bare TiN(100), reaction SiMe3(NMe2) → SiMe3* + NMe2* (dissociative adsorption), 1.16 nm² cell by r2SCAN+rVV10 => Bader partial charge of the reacting titanium atom at the transition state 1.91 e, Bader partial charge of the reacting silicon atom at the transition state 2.90 e, Bader partial charge of the reacting nitrogen atom at the transition state -1.36 e
IGZO [P2/m, #10], P replacing O, ordered cation arrangement, O site bonded to 2 Ga and 2 Zn at 2.03 Å on average, net magnetization 1 μB (q = +2), 0 μB (q = +1) by DD-r2SCAN (remark: one charge is never the lowest (negative U); such values missed their lab check) => emission bandwidth at 0 K for electron capture by a center of charge +2 0.47 eV, luminescence band width at 0 K for capture of a hole by the defect with charge +1 0.43 eV
bare (110)-oriented tantalum surface, ordered monolayer of the thiol C8H18S (R-SH → RS* + ½ H2, R = octyl), surface density 5.21 molecules per nm², 2 in each cell by optB88-vdW on rev-vdW-DF2 geometries (remark: this kind of calculation missed its lab check; such changes were mostly too negative; noisy by about 0.05 eV) => ΔΦ -2.55 eV
Cu (111), bare, reaction Hf(NMe2)4 → C8H23HfN4* + H* (by C-H scission; Hf(NMe2)4 = tetrakis(dimethylamido)hafnium) at a full inhibitor layer of trichloro(propyl)silane (bound by Si(nPr)Cl3 → SiC3H7Cl2* + Cl*; 2.0 per nm²), less one molecule per cell,, 1.48 nm² supercell, gas pressure 10 Pa by transition-state theory on rev-vdW-DF2//r2SCAN+rVV10 (remark: not checked against measurements; assumes that the H is carried off; the inhibitors move aside, over an unknown barrier; with estimated vibrations) => log₁₀ of the net reaction rate per surface site (s⁻¹) at 150 °C, side reactions ignored -0.7, log₁₀ of the net reaction rate per surface site (s⁻¹) at 250 °C, side reactions ignored -1.6, log₁₀ of the net reaction rate per surface site (s⁻¹) at 350 °C, side reactions ignored -2.2
(2×1)-reconstructed Si0.5Ge0.5(100) surface with each dimer atom terminated by one hydrogen atom, etch step (*GeH)(*Si)2SiH + H2O(g) → (*Si)2SiH(OH) + *GeH2 (H2O breaking the Si-Ge dimer bond), reactant geometry at Si: r(Si–H) = 1.49, r(Si–Si) = 2.35 and 2.36, r(Si–Ge) = 2.46 Å, scissile bond 2.46 Å, A_cell = 1.22 nm² by rev-vdW-DF2//r2SCAN+rVV10 (remark: not checked against measurements; one random arrangement of the alloy) => adsorption energy E_ads before reaction (negative = exothermic) -0.17 eV, product energy minus the sum of the isolated reactant energies -0.65 eV
one fluorine atom introduced into the amorphous WSi2 structure, in one cell, at the highest saddle of the easiest endless path, with nearby atoms Si 1.70, W 2.15, Si 2.49 Å away, without zero-point energy by DFT-r2SCAN (remark: not checked against measurements; a most stable site has a host atom moved to another place, and a lower one may have been missed; an unconverged hop may be higher; for H in metallic glasses such barriers are mostly above the measured ones; a learned potential made the glass) => Ea,diff 2.60 eV
undoped tetragonal HfO2 (P42/nmc) with charge-uncompensated vacancies on 6.25% of O sites, Hf32O60 periodic cell, no epitaxial constraint, relaxed lattice by DFT-HSE06 (remark: the same calculation in r2SCAN+rVV10 missed its lab check; the tetragonal cell is distorted, and is tetragonal only on average) => orientationally averaged static dielectric constant, clamped cell 41.8, smallest eigenvalue of the static εr tensor at zero strain change 19.0, ε2^S (static, ε1^S ≤ ε2^S ≤ ε3^S, principal values) 45.4, largest principal static εr at constant strain 60.9
hydroxylated monoclinic ZrO2(-111) facet bearing 4.5 bridging OH groups per square nanometer, reaction O-H* + Ru(EtCp)2 → O-Ru(EtCp)* + EtCpH (Ru(EtCp)2 = bis(ethylcyclopentadienyl)ruthenium) at a full inhibitor layer of (dimethylamino)trimethylsilane (bound by SiMe3(NMe2) + H* → SiC3H9* + C2H7N; 3.0 per nm²), less one molecule per cell,, surface cell area 1.33 nm² by r2SCAN+rVV10 => atoms-in-molecules (AIM) charge of the reacting O atom at the transition state -1.16 e, atoms-in-molecules (AIM) charge of the reacting H atom at the transition state 0.36 e, atoms-in-molecules (AIM) charge of the reacting Ru atom at the transition state 0.86 e, atoms-in-molecules (AIM) charge of the reacting C atom at the transition state -0.19 e
In-Zn-O in the amorphous phase (In:Zn at. ratio 1:3), O atom (bonded to 1 In and 2 Zn; 1.75 Å from the defect) at interstitial H (charge +1; as a hydroxyl; nearest metals Zn at 2.5 Å, In at 2.6 Å, Zn at 2.6 Å, Zn at 2.6 Å and Zn at 2.6 Å) by HSE06 on r2SCAN geometries (remark: such values missed their lab check; a learned potential made the glass) => ¹⁷O quadrupole coupling C_Q (eQV_zz/h) 3.08 MHz
wurtzite GaN with 8.33% La on the cation sublattice, (0001) film, equibiaxial strain +1%, one SQS realization, cell contents Ga44La4N48 by r2SCAN+rVV10 => effective coordination number of gallium 4.0, mean bond length around Ga 1.965 Å, effective coordination number of lanthanum 4.1, mean bond length around La 2.339 Å, effective coordination number of nitrogen 3.8, mean bond length around N 1.971 Å
In-Ga-O in the amorphous phase (In:Ga at. ratio 1:1), O atom (bonded to 1 In and 2 Ga; 3.31 Å from the defect) at an O vacancy holding one H (charge +1; as H on metal; the missing O was bonded to 3 In; nearest metals In at 2.0 Å, In at 2.2 Å, In at 2.5 Å, Ga at 3.4 Å and In at 3.4 Å) by LAK on r2SCAN geometries (remark: such values missed their lab check; a learned potential made the glass) => ¹⁷O quadrupole coupling C_Q (eQV_zz/h) 4.85 MHz
CoCl2 + SiH4 → Co(SiH3)Cl + HCl (silylation, gas phase) by transition-state theory with Eckart tunneling on ωB97M-V//ωB97X-D3(BJ) (remark: not checked against measurements) => log10 P_rxn (per collision, T = 100 °C, high-pressure limit) -21.3, log10 P_rxn (per collision, T = 200 °C, high-pressure limit) -17.2, log10 P_rxn (per collision, T = 300 °C, high-pressure limit) -14.5, log10 P_rxn (per collision, T = 400 °C, high-pressure limit) -12.6